Relaxed structures from a DFT study of these cases:
- an N vacancy with added 2 H near the interface of SiO2 on the polar faces of Al0.25Ga0.75N
- an N vacancy near the interface of SiO2 on the polar faces of Al0.25Ga0.75N

They can include metastable forms and reference structures, such as a clean host or a free molecule. Learned potentials proposed many of the starting structures, and made any amorphous part.

A periodic cell (Al20Ga59H8N74O73Si33, charge -1), relaxed in r2SCAN:
267
Lattice="11.4786 0 0 -0.4415 11.4701 0 0.8757 -0.6175 24.9292" pbc="T T T"
N 2.271 8.855 0.415
N 8.461 7.199 0.499
N 4.593 11.072 0.556
N 9.369 4.178 0.65
N 6.211 4.913 0.711
N 3.266 5.734 0.688
N 0.126 6.462 0.667
N 5.396 7.945 0.657
N 1.843 0.43 0.833
N 7.19 1.923 0.831
N 1.002 3.414 0.812
N 10.726 9.577 0.806
N 7.754 10.338 0.809
N 10.345 1.153 0.892
N 4.096 2.718 0.919
Ga 7.996 5.42 1.24
Ga 1.887 7.045 1.237
Ga 10.264 7.728 1.216
Ga 4.064 9.31 1.189
Ga 6.762 0.104 1.317
Ga 3.712 0.867 1.273
Ga 11.122 4.717 1.31
Ga 7.183 8.533 1.293
Al 1.021 10.081 1.252
Al 0.563 1.679 1.426
Ga 8.98 2.411 1.366
Ga 2.751 3.996 1.403
Al 4.987 6.189 1.353
Al 9.459 10.873 1.395
Ga 5.873 3.191 1.466
N 3.69 0.879 3.245
N 7.991 5.468 3.219
N 1.938 7.032 3.22
N 10.239 7.738 3.184
N 7.117 8.503 3.229
N 4.071 9.245 3.185
N 1.067 10.003 3.161
N 6.738 0.116 3.264
N 0.594 1.675 3.285
N 8.938 2.435 3.303
N 2.771 4.024 3.331
N 11.136 4.715 3.251
N 4.967 6.239 3.252
N 9.414 10.818 3.261
N 5.864 3.236 3.373
Ga 1.911 0.351 3.842
Al 5.382 8.007 3.846
Ga 10.746 9.521 3.827
Ga 10.287 1.152 3.883
Ga 7.171 1.913 3.922
Ga 4.081 2.679 3.921
Ga 0.998 3.465 3.929
Ga 9.358 4.237 3.897
Al 6.275 4.998 3.908
Al 3.223 5.77 3.897
Ga 0.132 6.504 3.855
Ga 8.476 7.241 3.868
Al 2.345 8.778 3.85
Ga 7.63 10.293 3.865
Ga 4.533 11.042 3.879
N 1.89 0.362 5.778
N 10.272 1.147 5.807
N 7.148 1.892 5.847
N 9.406 4.253 5.836
N 6.269 4.997 5.801
N 3.188 5.777 5.8
N 0.154 6.479 5.82
N 8.472 7.263 5.812
N 5.363 8.046 5.753
N 2.365 8.757 5.765
N 10.73 9.529 5.762
N 7.588 10.323 5.803
N 4.558 11.032 5.843
N 4.065 2.675 5.854
N 0.961 3.481 5.855
Al 6.749 0.126 6.378
Ga 3.645 0.87 6.439
Ga 0.569 1.654 6.429
Ga 8.942 2.438 6.413
Al 11.145 4.732 6.439
Al 1.891 7.013 6.422
Ga 10.257 7.758 6.425
Al 4.088 9.275 6.422
Ga 1.013 10.043 6.416
Ga 9.392 10.81 6.385
Ga 5.835 3.213 6.49
Ga 2.747 3.983 6.476
Ga 8.028 5.483 6.499
Ga 4.959 6.271 6.512
Ga 7.127 8.528 6.461
N 6.785 0.164 8.238
N 8.938 2.441 8.324
N 11.141 4.711 8.319
N 1.896 7.005 8.318
N 4.12 9.273 8.343
N 0.999 10.097 8.349
N 9.388 10.807 8.303
N 3.62 0.883 8.393
N 0.592 1.615 8.351
N 5.786 3.245 8.449
N 2.784 3.932 8.419
N 7.966 5.457 8.445
N 10.213 7.77 8.355
N 7.07 8.505 8.419
N 4.999 6.279 8.505
Ga 4.591 11.097 8.817
Ga 10.254 1.136 8.916
Ga 0.088 6.508 8.945
Ga 7.62 10.309 8.915
Al 1.868 0.365 9.002
Ga 7.174 1.952 8.958
Al 4.051 2.643 9.026
Ga 0.983 3.419 9.016
Ga 9.373 4.211 9.007
Ga 2.312 8.816 8.978
Ga 10.703 9.55 8.999
Ga 3.21 5.72 9.083
Ga 8.452 7.253 9.073
Al 6.253 4.978 9.153
Al 5.353 8.052 9.154
H 4.996 11.195 10.447
N 10.192 1.16 10.817
N 7.622 10.308 10.828
N 1.767 0.372 10.854
N 7.215 1.969 10.896
N 4.004 2.538 10.872
N 0.929 3.345 10.948
N 9.38 4.154 10.922
N 11.58 6.532 10.861
N 2.233 8.763 10.894
N 10.637 9.555 10.924
N 8.436 7.24 11.005
N 6.238 4.956 11.118
N 3.133 5.737 11.077
N 5.252 8.148 11.126
Al 1.809 7.013 11.309
Ga 6.855 0.197 11.429
Ga 9.358 10.853 11.439
Al 0.462 1.57 11.464
Al 8.96 2.423 11.524
Ga 11.16 4.719 11.505
Ga 5.734 3.078 11.586
Ga 7.138 8.56 11.626
Ga 3.59 0.636 11.668
Ga 2.703 3.818 11.672
Ga 8.101 5.431 11.7
Ga 10.226 7.78 11.692
Ga 0.897 10.095 11.665
Ga 4.904 6.25 11.866
Al 3.759 9.195 11.905
O 6.733 -0.257 13.145
O 11.602 1.111 13.104
O 5.425 2.202 13.157
O 9.16 2.18 13.233
H 2.725 3.771 13.198
O 11.397 5.172 13.245
H 10.408 7.869 13.208
H 0.869 10.049 13.195
O 8.711 5.313 13.412
O 3.071 8.649 13.406
O 7.557 8.883 13.379
O 8.968 11.105 13.629
O 4.984 6.243 13.711
Si 10.202 1.145 13.897
Si 7.427 10.377 13.937
Si 10.114 5.249 14.206
Si 5.368 2.369 14.738
Si 3.192 9.013 14.98
O 4.218 10.261 15.015
O 6.454 3.539 15.063
O 3.836 2.693 15.168
O 10.252 3.985 15.216
Si 4.371 6.273 15.207
O 10.173 6.526 15.245
O 3.115 5.218 15.269
O 10.62 1.449 15.434
O 6.888 10.441 15.466
O 5.792 1.087 15.625
O 1.26 3.197 15.656
O 3.781 7.703 15.678
Si 2.788 3.727 15.819
O 1.844 9.367 15.83
Si 5.388 10.972 15.868
Si 11.168 2.907 15.965
O 7.979 5.419 16.152
Si 7.315 3.933 16.351
O 5.424 6.064 16.448
Si 9.092 6.589 16.427
O 8.646 8.159 16.619
O 10.891 9.611 16.714
O 8.37 2.805 16.827
Si 0.954 9.332 17.179
O 3.103 3.77 17.392
Si 9.454 9.32 17.423
O 5.052 10.595 17.4
O 10.843 2.961 17.569
O 6.288 3.986 17.621
O 8.551 10.645 17.709
Si 5.827 5.508 17.921
O 9.684 6.187 17.888
O 1.044 7.918 18.009
Si 9.322 2.834 18.149
O 1.45 10.515 18.205
O 7.118 6.148 18.721
Si 3.206 4.578 18.764
Si 5.454 -0.409 18.941
O 1.924 5.542 18.933
O 4.528 5.519 18.872
O 9.872 8.832 18.918
O 9.151 1.475 18.993
Si 8.663 5.68 19.046
Si 8.53 -0.009 19.058
O 4.498 0.897 19.107
O 8.878 4.069 19.12
O 6.951 0.067 19.28
Si 1.48 7.044 19.314
Si 1.693 -0.414 19.73
O 3.329 3.397 19.84
O 4.526 9.769 19.82
O 2.102 1.13 19.964
O 2.749 7.784 19.991
Si 3.573 1.828 20.075
Si 9.994 9.773 20.234
O 11.194 10.844 20.153
O 9.107 6.372 20.432
O 11.756 6.824 20.406
O 8.661 10.664 20.358
Si 3.335 9.11 20.705
O 2.15 10.209 20.771
Si 10.359 7.08 21.165
O 10.203 8.675 21.381
O 4.332 1.885 21.496
O 5.778 -0.255 22.073
O 3.665 8.691 22.25
Si 5.244 1.16 22.585
O 10.226 6.477 22.702
O 6.169 8.638 23.122
O 5.328 4.178 23.21
O 1.556 7.324 23.204
O 8.769 4.112 23.334
O 11.498 4.232 23.256
O 2.736 4.73 23.307
O 6.443 1.943 23.353
O 10.16 1.917 23.356
O 7.419 6.266 23.38
O 8.182 -0.549 23.54
O 1.533 0.896 23.453
O 4.692 6.608 23.5
O 8.739 8.345 23.529
Si 2.684 8.402 23.527
Ga 6 10.368 23.508
Ga 1.159 5.585 23.643
O 1.975 9.88 23.635
O 10.318 10.37 23.588
O 4.118 0.656 23.721
Ga 7.008 3.732 23.698
Si 8.97 6.766 23.695
Ga 11.267 0.611 23.844
Si 10.191 3.465 23.762
Si 4.188 5.086 23.816
Si 6.155 7.24 23.809
Si 2.694 -0.041 24.004
Si 8.846 9.873 23.969
H 8.023 1.278 24.735
H 1.907 2.793 24.716
H 11.549 9.043 24.714
H 5.058 2.154 24.835

A periodic cell (Al20Ga59H8N74O73Si33, charge -2, net moment 1 μB), relaxed in r2SCAN:
267
Lattice="11.4786 0 0 -0.4415 11.4701 0 0.8757 -0.6175 24.9292" pbc="T T T"
N 2.286 8.859 0.407
N 8.476 7.202 0.497
N 4.609 11.076 0.549
N 9.386 4.18 0.643
N 6.226 4.915 0.705
N 3.281 5.736 0.686
N 0.142 6.464 0.665
N 5.41 7.948 0.653
N 1.86 0.432 0.824
N 7.206 1.927 0.823
N 1.019 3.415 0.809
N 10.744 9.581 0.803
N 7.771 10.343 0.805
N 10.363 1.155 0.887
N 4.112 2.719 0.909
Ga 8.012 5.422 1.242
Ga 1.904 7.049 1.242
Ga 10.281 7.732 1.219
Ga 4.079 9.314 1.192
Ga 6.777 0.109 1.319
Ga 3.727 0.87 1.279
Ga 11.138 4.718 1.313
Ga 7.198 8.538 1.297
Al 1.039 10.084 1.258
Al 0.582 1.679 1.429
Ga 8.996 2.414 1.368
Ga 2.768 3.996 1.406
Al 5.003 6.192 1.356
Al 9.476 10.875 1.399
Ga 5.887 3.192 1.466
N 3.707 0.881 3.238
N 11.154 4.715 3.248
N 8.008 5.469 3.214
N 4.984 6.242 3.249
N 1.956 7.035 3.22
N 10.256 7.74 3.18
N 7.133 8.505 3.226
N 4.087 9.247 3.177
N 1.088 10.006 3.161
N 6.755 0.118 3.255
N 0.615 1.674 3.284
N 8.956 2.436 3.299
N 2.789 4.024 3.329
N 9.432 10.819 3.259
N 5.88 3.237 3.368
Ga 10.766 9.524 3.833
Ga 1.936 0.353 3.86
Ga 10.307 1.152 3.889
Ga 7.187 1.913 3.928
Ga 4.099 2.676 3.934
Ga 1.016 3.464 3.935
Ga 9.376 4.238 3.901
Al 6.291 4.999 3.912
Al 3.241 5.77 3.902
Ga 0.149 6.505 3.86
Ga 8.493 7.244 3.871
Al 5.396 8.013 3.854
Al 2.367 8.783 3.862
Ga 7.645 10.298 3.872
Ga 4.55 11.045 3.887
N 1.922 0.363 5.788
N 10.294 1.147 5.805
N 7.164 1.892 5.843
N 9.425 4.254 5.833
N 6.287 4.998 5.798
N 3.206 5.775 5.797
N 0.172 6.478 5.817
N 8.493 7.264 5.808
N 5.376 8.054 5.754
N 2.392 8.762 5.771
N 10.751 9.529 5.76
N 7.604 10.325 5.8
N 4.578 11.035 5.826
N 4.082 2.669 5.859
N 0.979 3.48 5.856
Al 6.752 0.123 6.402
Ga 0.595 1.649 6.441
Ga 8.957 2.435 6.416
Al 11.164 4.73 6.447
Al 1.911 7.016 6.423
Ga 10.276 7.761 6.432
Ga 1.035 10.046 6.427
Ga 9.408 10.81 6.389
Ga 3.689 0.853 6.494
Ga 5.85 3.212 6.501
Ga 2.767 3.978 6.486
Ga 8.045 5.483 6.502
Ga 4.977 6.278 6.516
Ga 7.142 8.528 6.464
Al 4.118 9.301 6.465
N 6.808 0.163 8.234
N 8.961 2.444 8.317
N 11.158 4.707 8.323
N 1.908 7.002 8.309
N 9.415 10.802 8.297
N 3.659 0.88 8.421
N 0.616 1.609 8.36
N 5.799 3.248 8.45
N 2.797 3.933 8.423
N 7.984 5.456 8.441
N 10.235 7.771 8.358
N 7.089 8.494 8.411
N 4.153 9.298 8.365
N 1.022 10.097 8.354
N 5.015 6.278 8.498
Ga 10.27 1.133 8.912
Ga 0.106 6.506 8.948
Ga 7.632 10.311 8.904
Al 1.92 0.364 9.008
Ga 7.193 1.936 8.961
Al 4.064 2.634 9.036
Ga 1 3.411 9.029
Ga 9.385 4.205 9.011
Ga 2.357 8.821 8.965
Ga 10.728 9.555 9.011
Al 6.268 4.976 9.148
Ga 3.225 5.726 9.075
Ga 8.468 7.255 9.074
Al 5.362 8.06 9.151
Ga 4.661 11.129 9.161
N 10.193 1.155 10.807
N 7.618 10.289 10.805
N 1.793 0.383 10.852
N 7.216 1.932 10.883
N 3.996 2.602 10.886
N 9.379 4.138 10.924
N 11.584 6.52 10.867
N 2.256 8.739 10.868
N 10.643 9.566 10.941
N 0.934 3.337 10.967
N 8.455 7.231 11.004
N 6.252 4.953 11.108
N 3.142 5.755 11.061
N 5.269 8.1 11.13
Ga 6.583 0.081 11.219
Al 1.809 7.016 11.302
Ga 9.32 10.856 11.425
Al 0.447 1.55 11.469
Al 8.931 2.39 11.512
Ga 11.152 4.705 11.507
Ga 5.779 3.061 11.556
Ga 7.149 8.56 11.603
Ga 2.699 3.89 11.681
Ga 8.11 5.425 11.69
Ga 10.236 7.785 11.692
Ga 0.931 10.09 11.681
Ga 3.349 0.996 11.89
Ga 4.923 6.232 11.859
Al 3.772 9.115 11.892
H 3.711 10.815 12.052
O 6.665 -0.259 13.017
O 11.578 1.031 13.095
O 5.444 2.243 13.144
O 9.19 2.221 13.226
H 2.708 3.897 13.207
H 10.413 7.861 13.212
O 11.379 5.156 13.253
H 2.954 1.144 13.364
O 8.691 5.321 13.417
O 3.008 8.589 13.392
O 7.517 8.899 13.365
O 8.902 11.13 13.609
O 4.954 6.213 13.719
Si 10.178 1.136 13.88
Si 7.343 10.418 13.85
Si 10.093 5.248 14.205
Si 5.353 2.412 14.713
Si 3.16 9.009 14.948
O 4.139 10.296 14.958
O 6.467 3.548 15.058
O 3.844 2.805 15.152
O 10.225 4.001 15.241
Si 4.352 6.295 15.213
O 10.156 6.529 15.245
O 3.049 5.297 15.322
O 10.61 1.454 15.418
O 6.815 10.488 15.391
O 5.712 1.116 15.611
O 1.24 3.217 15.643
O 3.835 7.756 15.677
Si 2.758 3.778 15.814
O 1.812 9.334 15.813
Si 5.32 10.997 15.809
Si 11.151 2.909 15.952
O 7.961 5.422 16.168
Si 7.308 3.931 16.353
Si 9.076 6.591 16.424
O 5.398 6.052 16.459
O 8.615 8.157 16.612
O 10.868 9.603 16.698
O 8.36 2.8 16.829
Si 0.929 9.32 17.163
O 5.001 10.597 17.347
O 3.064 3.767 17.393
Si 9.427 9.32 17.4
O 10.836 2.945 17.564
O 6.278 3.975 17.624
O 8.528 10.65 17.678
Si 5.809 5.493 17.925
O 9.667 6.196 17.889
O 1.022 7.911 18.003
Si 9.316 2.829 18.143
O 1.424 10.507 18.189
O 7.098 6.135 18.732
Si 3.181 4.568 18.764
Si 5.419 -0.409 18.886
O 1.902 5.536 18.939
O 4.511 5.498 18.881
O 9.844 8.837 18.898
Si 8.5 -0.01 19.027
O 9.13 1.471 18.988
Si 8.65 5.676 19.042
O 4.47 0.901 19.065
O 8.877 4.066 19.115
O 6.919 0.063 19.228
Si 1.465 7.042 19.307
Si 1.668 -0.428 19.716
O 3.296 3.385 19.84
O 4.494 9.781 19.787
O 2.09 1.111 19.966
O 2.747 7.774 19.969
Si 3.559 1.817 20.059
O 11.165 10.845 20.136
Si 9.962 9.776 20.214
O 8.624 10.661 20.33
O 9.097 6.366 20.43
O 11.745 6.839 20.404
Si 3.321 9.105 20.685
O 2.116 10.181 20.755
Si 10.344 7.085 21.159
O 10.171 8.68 21.363
O 4.348 1.868 21.464
O 5.789 -0.265 22.067
O 3.667 8.685 22.225
Si 5.257 1.156 22.566
O 10.226 6.485 22.695
O 6.173 8.64 23.117
O 5.339 4.179 23.207
O 11.506 4.245 23.247
O 1.568 7.328 23.199
O 6.457 1.944 23.325
O 10.185 1.921 23.345
O 8.78 4.107 23.325
O 2.75 4.733 23.304
O 1.547 0.896 23.443
O 7.43 6.27 23.377
O 8.197 -0.547 23.529
O 4.704 6.61 23.495
O 8.745 8.35 23.529
Si 2.699 8.404 23.519
Ga 6.014 10.371 23.51
Ga 1.174 5.589 23.646
O 1.997 9.886 23.619
O 10.332 10.373 23.577
O 4.128 0.667 23.703
Ga 7.019 3.73 23.697
Si 8.978 6.772 23.698
Ga 11.283 0.612 23.846
Si 10.206 3.469 23.759
Si 4.202 5.088 23.817
Si 6.166 7.244 23.809
Si 2.71 -0.037 23.998
Si 8.861 9.878 23.968
H 8.042 1.28 24.727
H 1.924 2.793 24.714
H 11.569 9.047 24.711
H 5.067 2.153 24.826

A periodic cell (Al20Ga59H8N74O73Si33, charge -3), relaxed in r2SCAN:
267
Lattice="11.4786 0 0 -0.4415 11.4701 0 0.8757 -0.6175 24.9292" pbc="T T T"
N 2.286 8.86 0.394
N 8.476 7.204 0.488
N 4.609 11.075 0.54
N 9.385 4.179 0.629
N 5.411 7.946 0.643
N 6.227 4.913 0.693
N 3.281 5.734 0.673
N 0.142 6.464 0.653
N 1.86 0.431 0.81
N 7.206 1.926 0.811
N 1.019 3.413 0.797
N 10.745 9.582 0.789
N 7.772 10.343 0.791
N 10.363 1.154 0.875
N 4.113 2.717 0.897
Ga 8.012 5.421 1.237
Ga 1.904 7.048 1.236
Ga 10.282 7.732 1.214
Ga 4.079 9.312 1.189
Ga 6.778 0.108 1.315
Ga 3.727 0.868 1.276
Ga 11.139 4.717 1.306
Al 5.003 6.19 1.349
Ga 7.198 8.538 1.294
Al 1.039 10.083 1.253
Al 0.582 1.677 1.423
Ga 8.996 2.413 1.362
Ga 2.769 3.993 1.4
Al 9.476 10.874 1.392
Ga 5.887 3.191 1.46
N 1.088 10.004 3.149
N 6.755 0.117 3.245
N 3.706 0.879 3.228
N 11.153 4.713 3.235
N 8.007 5.467 3.203
N 4.984 6.24 3.237
N 1.957 7.034 3.206
N 10.256 7.74 3.168
N 7.133 8.504 3.217
N 4.087 9.245 3.166
N 9.432 10.818 3.247
N 0.614 1.672 3.272
N 8.956 2.434 3.287
N 2.789 4.021 3.317
N 5.879 3.236 3.357
Ga 10.766 9.523 3.833
Ga 1.934 0.351 3.86
Ga 10.306 1.15 3.888
Ga 7.187 1.912 3.925
Ga 4.098 2.673 3.933
Ga 1.015 3.462 3.933
Ga 9.376 4.236 3.898
Al 6.29 4.997 3.91
Al 3.241 5.767 3.897
Ga 0.148 6.503 3.857
Ga 8.493 7.242 3.87
Al 5.396 8.01 3.852
Al 2.366 8.782 3.859
Ga 7.646 10.297 3.872
Ga 4.549 11.044 3.885
N 5.375 8.052 5.744
N 1.919 0.36 5.779
N 10.292 1.145 5.795
N 7.162 1.89 5.834
N 0.977 3.478 5.846
N 9.424 4.251 5.823
N 6.286 4.996 5.79
N 3.206 5.772 5.784
N 0.17 6.476 5.803
N 8.493 7.262 5.799
N 2.39 8.76 5.759
N 10.751 9.528 5.752
N 7.603 10.323 5.792
N 4.576 11.034 5.816
N 4.08 2.665 5.85
Al 6.751 0.12 6.4
Ga 0.593 1.645 6.446
Ga 8.956 2.432 6.419
Al 11.163 4.729 6.446
Al 1.911 7.013 6.42
Ga 10.278 7.761 6.437
Ga 1.035 10.043 6.439
Ga 9.409 10.807 6.397
Ga 3.683 0.849 6.5
Ga 5.847 3.21 6.502
Ga 2.766 3.976 6.488
Ga 8.044 5.482 6.503
Ga 4.973 6.276 6.518
Ga 7.14 8.527 6.466
Al 4.116 9.299 6.466
N 6.808 0.163 8.225
N 8.958 2.444 8.314
N 11.153 4.705 8.315
N 1.905 6.99 8.292
N 9.418 10.8 8.297
N 3.653 0.876 8.417
N 0.609 1.605 8.353
N 5.795 3.246 8.442
N 2.796 3.929 8.415
N 7.982 5.454 8.434
N 10.238 7.769 8.352
N 7.09 8.492 8.403
N 4.158 9.298 8.352
N 1.024 10.094 8.352
N 5.011 6.275 8.491
Ga 10.268 1.13 8.919
Ga 0.111 6.506 8.95
Ga 7.632 10.311 8.906
Al 1.912 0.354 9.044
Ga 7.189 1.933 8.959
Al 4.057 2.627 9.041
Ga 0.997 3.407 9.026
Ga 9.384 4.205 9.014
Ga 2.357 8.817 8.99
Ga 10.741 9.555 9.049
Al 6.265 4.976 9.148
Ga 3.218 5.726 9.082
Ga 8.473 7.257 9.075
Al 5.358 8.059 9.155
Ga 4.656 11.125 9.159
N 10.182 1.16 10.815
N 2.308 8.683 10.847
N 7.596 10.299 10.802
N 1.779 0.423 10.86
N 7.208 1.933 10.874
N 4.001 2.598 10.887
N 9.373 4.138 10.925
N 11.587 6.517 10.864
N 10.61 9.554 10.943
N 0.924 3.357 10.951
N 8.448 7.222 10.997
N 6.253 4.952 11.1
N 3.144 5.727 11.068
N 5.29 8.087 11.124
Ga 6.567 0.084 11.219
Al 1.819 7.015 11.303
Ga 9.318 10.845 11.404
Al 0.448 1.568 11.459
Al 8.917 2.391 11.516
Ga 5.773 3.066 11.545
Ga 11.151 4.715 11.5
Ga 7.155 8.56 11.598
Ga 2.697 3.873 11.676
Ga 8.105 5.427 11.69
Ga 10.238 7.798 11.682
Ga 3.317 0.961 11.871
Ga 4.923 6.232 11.856
Al 3.762 9.096 11.871
H 3.74 10.786 12.045
Ga 0.865 10.1 12.102
O 6.683 -0.225 13.024
O 11.569 1.182 13.116
O 9.131 2.234 13.24
O 5.488 2.286 13.154
H 2.675 3.858 13.205
H 10.355 7.79 13.205
O 11.37 5.138 13.257
H 3.062 1.116 13.373
O 8.676 5.316 13.427
O 3.114 8.499 13.397
O 7.532 8.923 13.357
O 9.362 -0.316 13.616
O 4.985 6.179 13.727
Si 7.364 10.442 13.841
Si 10.161 1.178 13.88
Si 10.085 5.248 14.2
Si 5.359 2.419 14.715
Si 3.195 8.979 14.932
O 4.147 10.287 14.961
O 6.461 3.554 15.102
O 3.846 2.806 15.151
Si 4.376 6.287 15.213
O 10.155 6.528 15.248
O 10.22 4.013 15.257
O 3.057 5.305 15.328
O 10.586 1.468 15.433
O 6.832 10.499 15.387
O 5.707 1.116 15.611
O 1.241 3.227 15.657
O 3.883 7.75 15.704
Si 2.762 3.784 15.805
O 1.841 9.289 15.807
Si 5.332 10.996 15.793
Si 11.15 2.916 15.954
O 7.969 5.418 16.201
Si 7.314 3.927 16.384
Si 9.085 6.589 16.431
O 5.413 6.024 16.47
O 8.623 8.156 16.623
O 10.887 9.592 16.698
O 8.366 2.794 16.853
Si 0.953 9.3 17.144
O 5.032 10.593 17.34
O 3.081 3.771 17.388
Si 9.446 9.319 17.398
O 10.848 2.952 17.575
O 6.3 3.971 17.671
O 8.555 10.654 17.684
Si 5.822 5.492 17.942
O 9.681 6.202 17.9
O 1.029 7.901 18.007
Si 9.332 2.831 18.157
O 1.45 10.491 18.172
Si 3.196 4.567 18.759
O 7.109 6.142 18.751
Si 5.443 -0.416 18.875
O 1.913 5.529 18.944
O 4.521 5.503 18.894
O 9.856 8.832 18.899
Si 8.522 -0.01 19.032
O 9.148 1.474 19.006
Si 8.662 5.681 19.05
O 4.493 0.895 19.055
O 8.895 4.071 19.131
O 6.94 0.053 19.236
Si 1.478 7.035 19.307
Si 1.689 -0.435 19.692
O 3.312 3.38 19.832
O 4.512 9.775 19.779
O 2.108 1.106 19.937
Si 3.576 1.811 20.041
O 2.758 7.771 19.969
O 11.186 10.843 20.116
Si 9.985 9.774 20.209
O 8.648 10.66 20.336
O 9.109 6.373 20.438
O 11.76 6.826 20.408
Si 3.336 9.104 20.677
O 2.134 10.183 20.741
Si 10.362 7.086 21.161
O 10.205 8.684 21.361
O 4.357 1.861 21.451
O 5.789 -0.272 22.064
O 3.676 8.685 22.22
Si 5.261 1.151 22.557
O 10.239 6.489 22.699
O 6.18 8.637 23.108
O 5.338 4.173 23.197
O 11.508 4.244 23.232
O 1.573 7.328 23.186
O 6.461 1.941 23.311
O 10.19 1.922 23.328
O 8.78 4.101 23.308
O 2.751 4.736 23.289
O 1.548 0.895 23.428
O 7.437 6.271 23.368
O 8.196 -0.548 23.516
O 4.711 6.605 23.482
Si 2.702 8.406 23.51
O 8.751 8.353 23.512
Ga 6.014 10.366 23.509
Ga 1.174 5.59 23.638
O 2 9.888 23.6
O 10.33 10.377 23.559
O 4.127 0.67 23.692
Si 10.207 3.468 23.747
Ga 7.02 3.727 23.689
Si 8.983 6.777 23.693
Ga 11.285 0.614 23.838
Si 4.203 5.086 23.808
Si 6.171 7.242 23.802
Si 2.711 -0.036 23.987
Si 8.862 9.88 23.957
H 8.041 1.278 24.716
H 1.925 2.79 24.702
H 11.571 9.046 24.697
H 5.067 2.149 24.814
